Within r2SCAN+rVV10, polar o-HfO2 with 12.5% of the cations replaced by La and 3.12% of the O sites left vacant as compensation (film constrained in plane to the (001) net of the polar phase, biaxially strained by -2%, own lowest-energy orientation, alloy modeled by one Hf28La4O62 SQS) is found to have a mean Bader charge of La of 2.15 e, a mean Bader charge of Hf of 2.71 e and a mean Bader charge of O of -1.36 e.